{"compound": "monoclinic In4K14O13", "space_group": "No. 14", "method": "r²SCAN", "energy separation ΔE to the next valence band [eV]": 0.00}
{"compound": "orthorhombic Bi3I2KO4", "space_group": "No. 38", "method": "r²SCAN", "energy separation ΔE to the next valence band [eV]": 0.06}
{"compound": "TlAuSe", "space_group": "Pmma", "method": "r2SCAN+rVV10", "energy separation ΔE to the next valence band [eV]": 0.33}
{"compound": "K2ZrSi3O9", "space_group": "P63/m", "method": "r²SCAN", "energy separation ΔE to the next valence band [eV]": 0.00}
{"compound": "SbOF3", "space_group": "P212121", "method": "r²SCAN", "energy separation ΔE to the next valence band [eV]": 0.00}
{"compound": "triclinic In2S3TeZn", "space_group": "No. 1", "method": "r2SCAN+rVV10", "energy separation ΔE to the next valence band [eV]": 0.29}
{"compound": "triclinic C22H30MgO10", "space_group": "No. 2", "method": "r2SCAN+rVV10", "energy separation ΔE to the next valence band [eV]": 0.00}
{"compound": "trigonal CdO2Zn", "space_group": "No. 156", "method": "r²SCAN", "energy separation ΔE to the next valence band [eV]": 0.00}
{"compound": "Sr3PbH2", "space_group": "Cmcm", "method": "r2SCAN+rVV10", "energy separation ΔE to the next valence band [eV]": 0.14}
{"compound": "FePTe", "space_group": "P21/c", "method": "r²SCAN", "energy separation ΔE to the next valence band [eV]": 0.00}
{"compound": "rhombohedral BCa2ClN2", "space_group": "No. 166", "method": "r²SCAN", "energy separation ΔE to the next valence band [eV]": 0.38}
{"compound": "orthorhombic As2Rb2Sn", "space_group": "No. 72", "method": "r2SCAN+rVV10", "energy separation ΔE to the next valence band [eV]": 0.28}